Pd2Au (#71), sheared by +6.75% between the [100] and [010] axes
functional: PBE
near-Fermi-level density of states (DOS, window half-width ≈ 0.2 eV): 1.360 states/eV per atom
energy relative to the unstrained structure: 15.90 meV/atom
σ_shear: 4.666 GPa